DFT results

| Compound | Space group | Case | Theory | Remark | Result |
|---|---|---|---|---|---|
| AlH(CH3)2F* → Al(CH3)2F* + H* on F-precovered, Al-terminated RuAl(100) (13.0 F/nm²) | - | slab cell with a surface area of 1.07 nm² | RPBE//rev-vdW-DF2 | the layer rearranges into a higher form than its reference, and a lower one may exist; an adsorbed state may be short-lived; the surface itself rearranges; no saddle, and the path may rise further; the top lies below the separated reactants or products | height of the proposed path's energy maximum above the individually adsorbed products -0.35 eV |
| cubic In2O3 | - | aluminum-silicon pair (Al_{In}–Si_{In}), charge +1, on the In site with 6 O at 2.18 Å and the In site with 6 O at 2.13 to 2.23 Å, atom: Al with 5 O at 1.84 to 1.96 Å, part of the defect | DFT-r2SCAN | - | net Bader charge on Al in the ground state 2.50 e |
| gas-phase reaction BH3(NH2Me) → BH3 + MeNH2 | - | - | ωB97M(2)//PBE0-D3(BJ) | this method missed its lab check | bond strength as the dissociation enthalpy at T = 298 K 142.3 kJ/mol |
| diamond cubic Si | Fd-3m | Sc on Si's site, in its lowest form at each charge | DD-r²SCAN | - | algebraically smallest eigenvalue of P_ij, the elastic dipole tensor, in the 0 charge state (positive if the crystal expands) 7.2 eV; intermediate eigenvalue of the elastic dipole tensor in charge state 0 (positive for lattice expansion) 8.4 eV; highest principal component of the elastic dipole tensor, P_max (charge state 0, positive for expansion of the host) 8.4 eV |